GW (G0W0 from r2SCAN) gives 3R-InCuO<sub>2</sub> a calculated minimum direct band gap of 2.56 eV, a calculated band gap with SOC of 1.77 eV and a calculated direct band gap with SOC of 2.52 eV.
r2SCAN with HSE06 band edges gives the Lu<sub>V</sub> defect in scheelite-type VLuO<sub>4</sub> (in the growth that favours it most) a formation energy with the Fermi level at midgap of 2.68 eV.
r2SCAN + spin-orbit coupling predicts that MnP2O7 [P-1] has a Mn orbital moment for magnetization along [0.13 1 0.35] of -0.017 μ_B and a Mn orbital moment for magnetization along [1 −0.09 0.03] of -0.017 μ_B.
r2SCAN meta-GGA predicts that TaN on GaN(0001) has an interface energy of -0.19 J/m².
HSE06 hybrid DFT gives Bi<sub>6</sub>PbO<sub>12</sub> [R-3] a largest sphere-integrated O moment magnitude of 0.19 μ_B.
r2SCAN meta-GGA predicts that the Mössbauer hyperfine parameters of 197Au in TiAuS<sub>2</sub> [P6<sub>3</sub>/mmc] has a quadrupolar splitting for Au of -4.58 mm/s, a V<sub>zz</sub> at the Au nucleus of -43.1 ×10²¹ V/m² and a η<sub>Q</sub>(Au) of 0.00.
r2SCAN meta-GGA predicts that La4IrPd [P21/m] has a V<sub>zz</sub> at the Ir nucleus of -29.2 ×10²¹ V/m², a η<sub>Q</sub>(Ir) of 0.63, an abs(C<sub>Q</sub>) for Ir of 576 MHz and a position of the highest-frequency peak in the iridium NQR spectrum of 306 MHz.
r2SCAN meta-GGA gives AuPd<sub>4</sub>Sc [Cmmm] an abs(C<sub>Q</sub>) for Au of 229 MHz and a position of the highest-frequency peak in the gold NQR spectrum of 114 MHz.